Within r²SCAN+rVV10, La6RhSe5 (C2/m, monoclinic) is found to have a formation energy of -2.01 eV atom⁻¹. Within r²SCAN, LaCo5Ge3 (Cmcm) is found to have a DOS(E_F) of 0.37 per eV per atom.